MACE-MPA-0 (machine-learned potential) gives Al2 Co2 Ti3 (#12) (biaxial ε_∥ = -0.75%, (001) plane) a volume of 14.2 Å³ per atom. DFT (PBEsol) gives Co4 Ir2 Ti1 W1 (#38) a density of 14.41 g/cm³, a mean distance to the nearest neighbour of 2.522 Å, a lattice constant a of 4.170 Å, a lattice constant b of 5.259 Å, a lattice constant c of 8.950 Å and a mean distance from the Ti site to its 12 nearest neighbours of 2.602 Å. GFN1-xTB (tight binding) predicts that InAlP2 (P-4m2) has a lowest optical phonon at the zone centre (negative if imaginary) of 67.51 cm⁻¹. LDA+SOC predicts that C1 Ga4 (#215) has a density of states within about 0.2 eV of the Fermi level of 0.314 states/eV per atom. r2SCAN meta-GGA predicts that LaScO3 (C2/m) (-1% biaxial strain in the (100) plane) has a mean electron effective mass of 1.03 electron masses. EAM (force field) predicts that MoSi2-type Au2Al (-1% uniaxial deformation along [001]) has an energy relative to the unstrained cell of 0.212 meV/atom and a uniaxial stress, positive in tension of -0.423 GPa. GW (G₀W₀@PBE) predicts that monoclinic InSe (#12) has a theoretical smallest direct gap of 1.904 eV. Measurements on InSe (layered) find a smallest direct gap of 1.42 eV (optical). EAM (force field) gives Fe1 Pd1 (#166) a volume of 13.3 Å³ per atom. PET-MAD-S 1.6 (machine-learned potential) gives Ca1 Pb1 Te2 (#123) (ε_biax = +2.4% in the (001) plane, all other strains zero) an energy relative to the unstrained cell of 12.52 meV/atom and a mean in-plane stress, positive in tension of 2.315 GPa. WC gives SnSi2C3 (Cm) (+1.5% biaxial strain in the (001) plane) a theoretical smallest direct gap of 1.331 eV. MACE-MPA-0+D3(BJ) (machine-learned potential) gives As1 S1 Sb3 Te5 (#160) an elastic constant C44 of 27.43 GPa. PBE+U gives Ag1 Mn1 O6 Si2 (#15) a formation energy of -2.43 eV per atom.